r²SCAN run on LiMn2In (F-43m) finished: density = 5.87 g/cm³, energy above competing phases = 41 meV/atom, cohesive energy = 2.75 eV/atom, states at Fermi level = 0.37 per eV per atom